Simulation summary

Within HSE06, BaMgB2O5 [C2] (-0.5% biaxial strain in the (100) plane) is found to have a lowest optical-branch frequency at the BZ center (negative for an imaginary mode) of 105.5 cm⁻¹.
Within PBEsol, scheelite-type BaWO₄ [I4₁/a] (shear strain of +1.2% between the [110] and [001] directions) is found to have an elastic strain energy of 0.199 meV atom⁻¹ and a shear stress of 0.324 GPa.
Hf2CSi [P63/mmc] was studied in PET-OMAD-S (machine-learned potential), where its incompressibility equals 160 GPa.
Within GW (G₀W₀@HSE06), BaTiAs₂O₈ [C2/m] is found to have a theoretical smallest direct gap of 5.670 eV.
CaGa₂S₂Se₂ [Cccm] was studied in PBEsol, where its formation energy per atom equals -1.07 eV per atom.
GaBiTeSe [Cm] was studied in GW (G₀W₀@HSE06), where its theoretical bandgap equals 0.37 eV.
Hf₂IrPd intermetallic [I4/mmm] was studied in PBEsol, where its D_calc equals 15.67 g/cc, its average nearest-neighbor distance equals 2.826 Å, its lattice parameter along the a axis equals 4.622 Å, its length of lattice vector c equals 6.504 Å and its avg. NN distance at the Ir site (8 neighbors) equals 2.826 Å.
Within PBEsol+D3(BJ), CdZn3SeTe3 [Amm2] is found to have an average electron effective mass of 0.09 mₑ.
TiW₂Pt intermetallic [Ama2] was studied in HSE06, where its V/N equals 15.6 Å³ per atom.
Within PBEsol, cadmium indium sulfide (CdIn₂S₄) [I4̄] (constrained to the CdGa₂S₄ lattice) (remark: doubtful) is found to have an average electron effective mass of 0.16 mₑ. When unstrained CdIn2S4 (Fd-3m) is measured, the electron mass is 0.17 m_e (Faraday effect).
potassium telluride (K₂Te₅) [C2/m] was studied in r²SCAN (remark: without LO-TO splitting), where its ω_max(Γ) equals 165 cm⁻¹.
LaEr₂Tl intermetallic [P4/mmm] was studied in MACE-MPA-0 (machine-learned potential) (remark: without LO-TO splitting), where its ω_max(Γ) equals 101 cm⁻¹.
AgNiZn2 [P4/mmm] was studied in vdW-DF-cx, where its V/N equals 13.5 Å³ per atom.
AgAlSnS4 [I-4] was studied in r²SCAN, where its hole effective mass (harmonic mean over directions) equals 1.790 mₑ.
Within SevenNet-0 (machine-learned potential), InGa₃NAs₃ [Pm] is found to have a V/N of 21.8 Å³ per atom.
TlSe-type InGaTe₂ (at a pressure of 4 GPa) was studied in HSE06, where its V/N equals 27.3 Å³ per atom.
PbZn₃S₂Se₂ [Pm] (constrained to the HgZn₃S₂Se₂ lattice) was studied in HSE06, where its theoretical bandgap equals 1.39 eV.
HgZn2Te3 [Imm2] was studied in optB88-vdW, where its formation energy per atom equals -0.32 eV per atom.
Within r2SCAN+rVV10, CoFBr [P2₁/m] (constrained to the CoFCl lattice) is found to have a maximum spin magnetic moment on a single atom of 2.604 μ_B.
HfSc₃Ta₄Ga₄ intermetallic [I4mm] (-1.5% [100] uniaxial strain) was studied in PBEsol (remark: without LO-TO splitting), where its ω_max(Γ) equals 250 cm⁻¹.
Within HSE06, Pd₃Zn intermetallic [I4/mmm] is found to have an electronic density of states near the Fermi level (within about 0.2 eV) of 0.356 states/eV per atom and a Fermi-surface average of vF of 4.000 10⁵ m/s.
Within SOGGA11, In2AlGa3N6 [P1] is found to have a V/N of 12.5 Å³ per atom.
Within r²SCAN, NiSn₄ intermetallic [I4/mmm] ((001) in-plane biaxial strain of -1.2%) (remark: doubtful) is found to have an elastic strain energy of 3.244 meV atom⁻¹.
ScNbO4 [C2/m] was studied in MACE-MPA-0 (machine-learned potential), where its V/N equals 14.2 Å³ per atom.
Within PBEsol, NbVW intermetallic [P3m1] is found to have a lowest optical-branch frequency at the BZ center (negative for an imaginary mode) of 164.9 cm⁻¹, a phonon-induced electrical resistivity parallel to the basal plane at room temperature of 13.77 uOhm cm, a ρc (phonon-limited, 300 K) of 13.37 uOhm cm, an electron-phonon interaction constant lambda of 0.633 and a mean free path le of conduction electrons at room temperature of 5.126 nm.
TaMo₅ intermetallic [P3̄m1] was studied in EAM (force field), where its single-crystal elastic constant C44 equals 117.0 GPa, its Poisson's ratio (Voigt–Reuss–Hill average) equals 0.307, its polycrystalline P-wave velocity equals 5.980 km/s, its polycrystalline transverse sound velocity equals 3.153 km/s and its Debye temperature derived from elastic moduli equals 417.1 K.
Sn₄GeSi₃ [Cm] was studied in HSE06 (remark: doubtful), where its average electron effective mass equals 0.07 mₑ.
L12 TaAl₃ was studied in OFR2, where its formation energy per atom equals -0.17 eV per atom. In experiments on TaAl3 (I4/mmm), the formation enthalpy is -95.3 kJ/mol, or -0.247 eV/atom (298 K, Knudsen effusion mass spectrometry).
Sn2AlTaO6 [R-3] (on the lattice of Pb2AlTaO6) was studied in r²SCAN, where its theoretical bandgap equals 2.27 eV.
Within PBEsol, cesium sodium indium bromide (Cs₂NaInBr₄) [P2/m] (remark: without LO-TO splitting) is found to have an ω_max(Γ) of 118 cm⁻¹.
beryllium cadmium zinc sulfide (BeCdZn₂S₄) [Cm] was studied in r²SCAN, where its average electron effective mass equals 0.22 mₑ.
GaAl3PSb3 [Cm] was studied in HSE12s, where its theoretical smallest direct gap equals 1.125 eV and its hole effective mass (harmonic mean over directions) equals 0.205 mₑ.